Simulation summary

## amorphous SiBCN containing 8 atomic percent hydrogen (modeled as Si₂₈B₂₄N₅₄C₈H₁₀), reaction B-N + CH3OH → B-OCH3 + H-N of one molecule with one B-N bond, at one 1.43 Å bond picked as typical, with the attacked B bonded to 2 N and 1 C, and the leaving N to 2 B and 1 Si at angles of 107° and 120° to the bond, with the molecule beside it, before it reacts
r²SCAN+rVV10 results
remark: the glass is a bond-switching model
distance from the attacked B to the leaving N: 1.43 Å
distance from the attacked B to the molecule's O: 5.35 Å
distance from the molecule's O to the transferred H: 0.98 Å
distance from the leaving N to the transferred H: 7.02 Å